First-principles data

| Compound | System | Functional | Remark | ¹⁷O quadrupolar coupling constant C_Q [MHz] |
|---|---|---|---|---|
| a-InGaZnO$_{4}$ cooled at a rate of 3 × 10¹² K/s | O atom (bonded to 2 In, 1 Ga and 1 Zn; 3.32 Å from the defect) at interstitial H (charge -1; as H on metal; nearest metals In at 1.8 Å, Ga at 2.1 Å, Ga at 2.6 Å, Ga at 2.8 Å and Ga at 2.8 Å) | HSE06 on r2SCAN geometries | such values missed their lab check; a learned potential made the glass; usually not the lowest form at this charge; includes a lasting rearrangement of the glass | -3.48 |